Calculated properties

1. Ge (Fd-3m) with Mn on 1.56% of the Ge sites (6.8×10²⁰ cm⁻³), periodic array of neutral dopants, at the undoped r2SCAN lattice, no spin-orbit coupling, conduction band edge taken at L: HSE06 on r²SCAN geometries (remark: not checked against measurements; unreliable, as the coarse k-mesh may polarize the carriers falsely; its carriers are neither clearly free nor bound) CBM spin splitting (minority − majority) -0.016 eV